Calculated properties

a-InGaZnO₄ cooled at a rate of 270 × 10¹² K/s, O atom (bonded to 2 In, 1 Ga and 1 Zn; 3.70 Å from the defect) at interstitial H (charge +1; as a hydroxyl; nearest metals Ga at 2.3 Å, Ga at 2.7 Å, Zn at 2.7 Å, In at 2.8 Å and Zn at 3.0 Å) by DFT (r2SCAN) (remark: not checked against measurements; a learned potential made the glass; without the cell's charged background, about 0.2 eV higher per unit of positive charge; with the core hole its sign may differ) => initial-state O 1s binding-energy shift (relative to its element's mean in the defect-free film) 0.88 eV, initial-state O 1s binding-energy shift (relative to the same atom without the defect) 0.22 eV
amorphous ternary oxide containing indium and zinc in a mole ratio of 1 to 3, O atom (bonded to 1 In and 3 Zn; 2.87 Å from the defect) at interstitial H (charge -1; as a hydroxyl; nearest metals Zn at 2.0 Å, Zn at 2.2 Å, Zn at 2.6 Å, In at 2.6 Å and Zn at 2.7 Å) by DFT (r2SCAN) (remark: not checked against measurements; a learned potential made the glass; it may ionize in a larger cell; metals trap two of the electrons, and in HSE06 such forms are almost never as stable as charge +1; without the cell's charged background, about 0.2 eV higher per unit of positive charge; with the core hole its sign may differ) => initial-state O 1s binding-energy shift (relative to its element's mean in the defect-free film) -0.03 eV, initial-state O 1s binding-energy shift (relative to the same atom without the defect) -0.17 eV
amorphous ternary oxide containing indium and zinc in a mole ratio of 1 to 1, O atom (bonded to 1 In and 3 Zn; 3.87 Å from the defect) at interstitial H (charge -1; as H on metal; nearest metals In at 1.8 Å, Zn at 1.9 Å, In at 2.5 Å, In at 2.8 Å and Zn at 2.8 Å) by DFT (r2SCAN) (remark: not checked against measurements; a learned potential made the glass; usually not the lowest form at this charge; without the cell's charged background, about 0.2 eV higher per unit of positive charge; with the core hole its sign may differ) => initial-state O 1s binding-energy shift (relative to its element's mean in the defect-free film) -0.18 eV, initial-state O 1s binding-energy shift (relative to the same atom without the defect) 0.03 eV
amorphous ternary oxide containing indium and gallium in a mole ratio of 1 to 5, O atom (bonded to 2 In and 1 Ga; 3.61 Å from the defect) at an O vacancy (charge +2; the missing O was bonded to 2 In and 2 Ga; nearest metals Ga at 2.0 Å, In at 2.4 Å, In at 3.0 Å, Ga at 3.1 Å and In at 3.3 Å) by DFT (r2SCAN) (remark: not checked against measurements; a learned potential made the glass; includes a lasting rearrangement of the glass; without the cell's charged background, about 0.2 eV higher per unit of positive charge; with the core hole its sign may differ) => initial-state O 1s binding-energy shift (relative to its element's mean in the defect-free film) 0.05 eV, initial-state O 1s binding-energy shift (relative to the same atom without the defect) 0.34 eV
amorphous InGaZnO_x (In/Ga/Zn molar ratio 2/3/1), O atom (bonded to 3 Ga; 3.59 Å from the defect) at interstitial H (charge +1; as a hydroxyl; nearest metals Ga at 2.6 Å, Zn at 2.6 Å, Ga at 2.6 Å, Ga at 2.9 Å and Ga at 3.3 Å) by DFT (r2SCAN) (remark: not checked against measurements; a learned potential made the glass; without the cell's charged background, about 0.2 eV higher per unit of positive charge; with the core hole its sign may differ) => initial-state O 1s binding-energy shift (relative to its element's mean in the defect-free film) 0.82 eV, initial-state O 1s binding-energy shift (relative to the same atom without the defect) 0.02 eV
amorphous In-Ga-Zn oxide (In:Ga:Zn = 5:1:6), O atom (bonded to 1 Ga and 3 Zn; 3.61 Å from the defect) at interstitial H (charge -1; as a hydroxyl; nearest metals Zn at 2.3 Å, Zn at 2.4 Å, Zn at 2.8 Å, Zn at 2.8 Å and In at 2.8 Å) by DFT (r2SCAN) (remark: not checked against measurements; a learned potential made the glass; it may ionize in a larger cell; metals trap two of the electrons, and in HSE06 such forms are almost never as stable as charge +1; includes a lasting rearrangement of the glass; without the cell's charged background, about 0.2 eV higher per unit of positive charge; with the core hole its sign may differ) => initial-state O 1s binding-energy shift (relative to its element's mean in the defect-free film) 0.55 eV, initial-state O 1s binding-energy shift (relative to the same atom without the defect) -0.33 eV
amorphous InGaZnO_x (In/Ga/Zn molar ratio 1/1/2), O atom (bonded to 1 In, 2 Ga and 1 Zn; to 1 In and 2 Ga without the defect; 4.00 Å from the defect) at an O vacancy holding one H (charge -1; as H on metal; the missing O was bonded to 2 Ga and 1 Zn; nearest metals Ga at 1.6 Å, Zn at 2.0 Å, In at 3.0 Å, Zn at 3.2 Å and Zn at 3.4 Å) by DFT (r2SCAN) (remark: not checked against measurements; a learned potential made the glass; it may ionize in a larger cell; metals trap two of the electrons, and in HSE06 such forms are almost never as stable as charge +1; includes a lasting rearrangement of the glass; without the cell's charged background, about 0.2 eV higher per unit of positive charge; with the core hole its sign may differ) => initial-state O 1s binding-energy shift (relative to its element's mean in the defect-free film) -0.19 eV, initial-state O 1s binding-energy shift (relative to the same atom without the defect) 0.17 eV
amorphous In-Ga oxide (In:Ga = 1:2), O atom (bonded to 3 In; to 3 In and 1 Ga without the defect; 3.22 Å from the defect) at interstitial H (charge -1; as a hydroxyl; nearest metals Ga at 2.5 Å, In at 2.6 Å, Ga at 2.7 Å, In at 2.7 Å and In at 3.5 Å) by DFT (r2SCAN) (remark: not checked against measurements; a learned potential made the glass; metals trap two of the electrons, and in HSE06 such forms are almost never as stable as charge +1; includes a lasting rearrangement of the glass; without the cell's charged background, about 0.2 eV higher per unit of positive charge; with the core hole its sign may differ) => initial-state O 1s binding-energy shift (relative to its element's mean in the defect-free film) -0.24 eV, initial-state O 1s binding-energy shift (relative to the same atom without the defect) -0.42 eV
amorphous ternary oxide containing indium and gallium in a mole ratio of 3 to 1, O atom (bonded to 3 In and 1 Ga; 1.78 Å from the defect) at an O vacancy (charge +2; the missing O was bonded to 2 In and 1 Ga; nearest metals In at 2.1 Å, Ga at 2.4 Å, In at 2.8 Å, In at 3.1 Å and In at 3.5 Å) by DFT (r2SCAN) (remark: not checked against measurements; a learned potential made the glass; includes a lasting rearrangement of the glass; without the cell's charged background, about 0.2 eV higher per unit of positive charge; with the core hole its sign may differ) => initial-state O 1s binding-energy shift (relative to its element's mean in the defect-free film) 0.77 eV, initial-state O 1s binding-energy shift (relative to the same atom without the defect) 0.57 eV
amorphous In-Ga-Zn oxide (In:Ga:Zn = 2:1:1), O atom (bonded to 2 Ga and 2 Zn; 2.82 Å from the defect) at an O vacancy holding one H (charge -1; as H on metal; the missing O was bonded to 1 Ga and 2 Zn; nearest metals Zn at 1.6 Å, Ga at 1.6 Å, Zn at 2.2 Å, Zn at 2.6 Å and In at 3.3 Å) by DFT (r2SCAN) (remark: not checked against measurements; a learned potential made the glass; the structure isn't a minimum in HSE06; it may ionize in a larger cell; metals trap two of the electrons, and in HSE06 such forms are almost never as stable as charge +1; without the cell's charged background, about 0.2 eV higher per unit of positive charge; with the core hole its sign may differ) => initial-state O 1s binding-energy shift (relative to its element's mean in the defect-free film) 0.92 eV, initial-state O 1s binding-energy shift (relative to the same atom without the defect) -0.04 eV
amorphous ternary oxide containing indium and zinc in a mole ratio of 1 to 5, O atom (bonded to 1 In and 3 Zn; 3.64 Å from the defect) at an O vacancy (charge +2; the missing O was bonded to 3 In; nearest metals In at 2.1 Å, In at 2.3 Å, In at 2.9 Å, Zn at 2.9 Å and Zn at 3.1 Å) by DFT (r2SCAN) (remark: not checked against measurements; a learned potential made the glass; includes a lasting rearrangement of the glass; without the cell's charged background, about 0.2 eV higher per unit of positive charge; with the core hole its sign may differ) => initial-state O 1s binding-energy shift (relative to its element's mean in the defect-free film) -0.18 eV, initial-state O 1s binding-energy shift (relative to the same atom without the defect) -0.27 eV
amorphous In-Ga-Zn oxide (In:Ga:Zn = 3:1:1), O atom (bonded to 4 In; 3.32 Å from the defect) at interstitial H (charge -1; as a hydroxyl; nearest metals In at 2.7 Å, In at 2.7 Å, In at 3.0 Å, In at 3.3 Å and In at 3.5 Å) by DFT (r2SCAN) (remark: not checked against measurements; a learned potential made the glass; it may ionize in a larger cell; metals trap two of the electrons, and in HSE06 such forms are almost never as stable as charge +1; without the cell's charged background, about 0.2 eV higher per unit of positive charge; with the core hole its sign may differ) => initial-state O 1s binding-energy shift (relative to its element's mean in the defect-free film) -0.14 eV, initial-state O 1s binding-energy shift (relative to the same atom without the defect) -0.12 eV
amorphous ternary oxide containing indium and gallium in a mole ratio of 2 to 1, O atom (bonded to 2 In and 1 Ga; 3.45 Å from the defect) at interstitial H (charge -1; as a hydroxyl; nearest metals Ga at 2.3 Å, In at 2.6 Å, Ga at 2.7 Å, In at 3.0 Å and Ga at 3.5 Å) by DFT (r2SCAN) (remark: not checked against measurements; a learned potential made the glass; it may ionize in a larger cell; metals trap two of the electrons, and in HSE06 such forms are almost never as stable as charge +1; includes a lasting rearrangement of the glass; without the cell's charged background, about 0.2 eV higher per unit of positive charge; with the core hole its sign may differ) => initial-state O 1s binding-energy shift (relative to its element's mean in the defect-free film) -0.44 eV, initial-state O 1s binding-energy shift (relative to the same atom without the defect) -0.01 eV
amorphous InGaZnO_x (In/Ga/Zn molar ratio 1/3/2), O atom (bonded to 1 In, 1 Ga and 1 Zn; 2.84 Å from the defect) at an O vacancy holding one H (charge +1; as H on metal; the missing O was bonded to 2 Ga and 1 Zn; nearest metals Ga at 1.9 Å, Zn at 1.9 Å, Ga at 2.4 Å, Ga at 3.7 Å and Zn at 3.9 Å) by DFT (r2SCAN) (remark: not checked against measurements; a learned potential made the glass; without the cell's charged background, about 0.2 eV higher per unit of positive charge; with the core hole its sign may differ) => initial-state O 1s binding-energy shift (relative to its element's mean in the defect-free film) -0.13 eV, initial-state O 1s binding-energy shift (relative to the same atom without the defect) 0.10 eV
amorphous ternary oxide containing indium and gallium in a mole ratio of 1 to 1, O atom (bonded to 1 In and 2 Ga; 2.88 Å from the defect) at interstitial H (charge +1; as a hydroxyl; nearest metals Ga at 2.4 Å, In at 2.6 Å, Ga at 2.9 Å, In at 3.0 Å and In at 3.2 Å) by DFT (r2SCAN) (remark: not checked against measurements; a learned potential made the glass; without the cell's charged background, about 0.2 eV higher per unit of positive charge; with the core hole its sign may differ) => initial-state O 1s binding-energy shift (relative to its element's mean in the defect-free film) -0.26 eV, initial-state O 1s binding-energy shift (relative to the same atom without the defect) 0.18 eV
amorphous InGaZnO_x (In/Ga/Zn molar ratio 5/1/3), O atom (bonded to 1 In, 1 Ga and 2 Zn; 2.81 Å from the defect) at interstitial H (charge -1; as a hydroxyl; nearest metals Ga at 2.4 Å, Ga at 2.6 Å, Zn at 2.6 Å, In at 2.7 Å and In at 2.8 Å) by DFT (r2SCAN) (remark: not checked against measurements; a learned potential made the glass; it may ionize in a larger cell; metals trap two of the electrons, and in HSE06 such forms are almost never as stable as charge +1; includes a lasting rearrangement of the glass; without the cell's charged background, about 0.2 eV higher per unit of positive charge; with the core hole its sign may differ) => initial-state O 1s binding-energy shift (relative to its element's mean in the defect-free film) 0.37 eV, initial-state O 1s binding-energy shift (relative to the same atom without the defect) 0.32 eV
In₂O₃ in the amorphous state, O atom (bonded to 4 In; 3.07 Å from the defect) at interstitial H (charge -1; as H on metal; nearest metals In at 1.8 Å, In at 2.0 Å, In at 2.8 Å, In at 3.2 Å and In at 3.3 Å) by DFT (r2SCAN) (remark: not checked against measurements; a learned potential made the glass; usually not the lowest form at this charge; without the cell's charged background, about 0.2 eV higher per unit of positive charge; with the core hole its sign may differ) => initial-state O 1s binding-energy shift (relative to its element's mean in the defect-free film) 0.22 eV, initial-state O 1s binding-energy shift (relative to the same atom without the defect) 0.01 eV
amorphous InGaZnO_x (In/Ga/Zn molar ratio 4/2/3), O atom (bonded to 2 In and 1 Ga; 3.53 Å from the defect) at an O vacancy holding two H (charge 0; as two H on metals; the missing O was bonded to 3 In and 1 Zn; nearest metals Zn at 2.1 Å, In at 2.2 Å, In at 2.3 Å, In at 2.5 Å and Zn at 3.1 Å) by DFT (r2SCAN) (remark: not checked against measurements; a learned potential made the glass; with the core hole its sign may differ) => initial-state O 1s binding-energy shift (relative to its element's mean in the defect-free film) 0.30 eV, initial-state O 1s binding-energy shift (relative to the same atom without the defect) 0.01 eV
amorphous InGaZnO_x (In/Ga/Zn molar ratio 1/2/1), O atom (neighbours Ga at 1.86 Å (which has 4 O), In at 2.13 Å (5 O), In at 2.23 Å (5 O), In at 2.31 Å (6 O); 2.62 Å from the defect) at an O vacancy (charge +2; the missing O was bonded to 1 In and 2 Ga; nearest metals Ga at 2.0 Å, In at 2.4 Å, Ga at 2.6 Å, Zn at 2.6 Å and In at 3.2 Å) by DFT (r2SCAN) (remark: not checked against measurements; a learned potential made the glass; includes a lasting rearrangement of the glass; without the cell's charged background, about 0.2 eV higher per unit of positive charge; with the core hole its sign may differ) => initial-state O 1s binding-energy shift (relative to its element's mean in the defect-free film) 0.44 eV, initial-state O 1s binding-energy shift (relative to the same atom without the defect) 0.70 eV